DFT results

Calculations on Au<sub>3</sub>InBi in P3m1 (+3% biaxial strain in the (0001) plane) with HSE06 yield a density of states within about 0.2 eV of the Fermi energy of 0.262 states/eV per atom.
Calculations on Ti<sub>3</sub>MoN<sub>4</sub> in R-3m (+2% biaxial strain in the (0001) plane) with r2SCAN-L yield a density of states within about 0.2 eV of the Fermi energy of 0.507 states/eV per atom.
Calculations on RhGa2Al6 in P-62m with mBEEF yield a density of states within about 0.2 eV of the Fermi energy of 0.276 states/eV per atom.
With vdW-DF-cx, we obtain for Sb<sub>2</sub>Al<sub>3</sub>PAs<sub>4</sub> in Imm2 a density of states within about 0.2 eV of the Fermi energy of 0.353 states/eV per atom.
Calculations on LaPd<sub>4</sub>Al<sub>2</sub> in I4/mmm with BEEF-vdW yield a density of states within about 0.2 eV of the Fermi energy of 0.474 states/eV per atom.
With PBEsol, we obtain for TiRu<sub>2</sub>Pt in P4/mmm a density of states within about 0.2 eV of the Fermi energy of 1.023 states/eV per atom and an average v<sub>F</sub> of 4.099 10⁵ m/s.
Calculations on V<sub>6</sub>CrRu in P4/mmm with PBEsol yield a density of states within about 0.2 eV of the Fermi energy of 1.008 states/eV per atom.
Calculations on CoPt<sub>3</sub>Ni<sub>4</sub> in Imm2 (+1% biaxial strain in the (100) plane) with r2SCAN yield a density of states within about 0.2 eV of the Fermi energy of 0.897 states/eV per atom, an electron spin polarization in an energy window around E<sub>F</sub> of -71.98 %, a maximum local spin moment of 2.201 μB, an energy relative to the unstrained structure of 2.249 meV atom⁻¹ and a direction-averaged in-plane stress σ<sub>ip</sub> (positive for tension) of 2.746 GPa.
Calculations on Hf<sub>5</sub>NbCo<sub>4</sub> in P4/mmm with PBEsol yield a density of states within about 0.2 eV of the Fermi energy of 0.897 states/eV per atom, an electron spin polarization in an energy window around E<sub>F</sub> of -7.03 % and a maximum local spin moment of 0.672 μB.
Calculations on CaAu<sub>4</sub>P<sub>2</sub> in R-3m with PBEsol+D3(BJ) yield a density of states within about 0.2 eV of the Fermi energy of 0.191 states/eV per atom.
Calculations on La<sub>5</sub>As<sub>4</sub>Sb in I4/mmm with SG4 yield a density of states within about 0.2 eV of the Fermi energy of 0.108 states/eV per atom.
Calculations on MgLa<sub>4</sub>Ag<sub>2</sub>Zn in R-3m with r2SCAN+D3(BJ) yield a density of states within about 0.2 eV of the Fermi energy of 1.030 states/eV per atom.